Computed values

non-crystalline HfO2 with 6.7 surface OH groups per square nanometer, reaction Hf(NO3)4 → Hf(NO3)3* + NO3* at a full inhibitor layer of (dimethylamino)trimethylsilane (bound by SiMe3(NMe2) + H* → SiC3H9* + C2H7N; 2.5 per nm²), less one molecule per cell,, 1.19 nm² cell by r2SCAN+rVV10 (remark: one patch of a glass that a learned potential made) -> minimum reacting Hf-O separation at the transition state among 4 2.24 Å, reacting Hf-O distance at the transition state, longest of 4 3.04 Å